Crystal	Space group	Theory	Remark	K_0 [GPa]	experimental value
SrMg₇O₈	P3m1, #156	MACE-MPA-0+D3(BJ) (machine-learned potential)	-	107	-
Hg2ZnSTe2	Cm	PET-MAD-S 1.6 (machine-learned potential)	-	47	-
MgLaAu₂Zn₂	P-3m1, #164	HSE06 hybrid DFT	-	78	-
Cs₃TlF₄	R3m, #160	GGA-PBEsol	-	21	-
HfTi₂AlC₄	Pmmm, #47	GGA-PBEsol	-	237	-
AlInSSe2	Cc	PET-OMAD-S (machine-learned potential)	-	24	-
TaVMo2	C2/m	GGA-PBEsol	-	241	-
Cd2Sn2SeTe3	R3m	r2SCAN meta-GGA	-	51	-
TaRuRhNi	Pmmm, #47	MACE-MPA-0 (machine-learned potential)	-	274	-
Sr₄TiSnO₈	C2/m, #12	LDA+U	-	141	-
HgZn₃STe₃	Amm2, #38	Stillinger-Weber (force field)	-	58	-
TiGeP₂O	Cc, #9	CAM-B3LYP+SOC	-	23	-
CsRbK2OI2	I4mm	DFT-LDA	-	18	-
CdZn₂SeTe₂	P3m1, #156	PET-OMat-S+D3(BJ) (machine-learned potential)	-	47	-
TaNbO₂Br₄I₂	Cm, #8	SevenNet-l3i5+D3(BJ) (machine-learned potential)	-	23	-
c-titanium disulphide	-	GGA-PBEsol	-	53	TiS2 (P-3m1): bulk modulus 45.9 GPa
AlScIn₂N₄	P2/m, #10	PET-OMAD-S (machine-learned potential)	-	202	-
FeIr₂Rh₂	Cm, #8	PET-OMat-S (machine-learned potential)	not the ground state	227	-
Ta₄CuPtAl₄	Amm2, #38	PET-OMat-S (machine-learned potential)	-	163	-
CaRuAl₂	P4/mmm, #123	HSE06 hybrid DFT	-	92	-
CdHgBe₄S₆	P3m1, #156	GGA-PBEsol	-	78	-
K₂Se₂P₂TeS	P1, #1	GGA-PBEsol	-	9	-
Fe2Pd3Ni	C2/m	EAM (force field)	-	173	-
Ti2Nb2C3	I4/mmm	PET-OMat-S (machine-learned potential)	-	212	-